DFT results

Calculations on an ultrathin sheet of tin hafnium oxide (SnHfO₃) (R3̄) (1L nanosheet) with LAK (remark: doubtful: it includes the strain energy of another functional's geometry) yield a formation enthalpy of -2.86 eV per atom.